Simulation summary

Q: What does PBEsol give for RuAl (CsCl prototype), Σ3 (112)[1-10] symmetric tilt grain boundary, Ag on Ru site (areal solute density 1/0.87 nm⁻²) (remark: not checked against measurements)?
A: The impurity segregation energy at the most favourable site with respect to a substitutional lattice site in bulk RuAl (negative = exothermic) is -0.07 eV.